Computed values

Compound  Symmetry  System  Theory  Remark  Result  observed
AlInSc3N5  Cm, monoclinic  -  HSE06+D3(BJ)  -  calculated widest gap near the Fermi level 2.011 eV; calculated gap between filled and empty levels 2.011 eV  -
SnO2  P3121  (0001) surface, 6.3 Å film  HSE06@PBE  -  calculated smallest direct gap 2.941 eV  bulk SnO2 (rutile, P42/mnm): band gap 3.59 eV
Hg3Cd3SeS2Te3  Cm, monoclinic  -  r2SCAN+D4  -  volume 30.7 Å³ per atom  -
TiWO4(100) surface  Pmn2_1, orthorhombic  4.3 Å film  PBEsol  -  density of states within about 0.2 eV of the Fermi level 0.393 states/eV per atom  -
BiSb3SeTe5  Cm, monoclinic  -  PET-OMat-S (machine-learned potential)  -  energy of formation -0.17 eV per atom  -
CoNi2Al3  P-3m1  -  PET-OMat-S (machine-learned potential)  -  energy of mixing from NiAl and CoAl in the Pm-3m structure 22.64 meV/atom  -
Al8Cu6IrRu  Cmmm, orthorhombic  -  revPBE  doubtful: it includes the strain energy of another functional's geometry  energy of formation -0.38 eV per atom  -
ZnHg3S2Te2  Cm, monoclinic  -  PET-OMAD-S (machine-learned potential)  -  elastic Debye temperature 158.1 K  -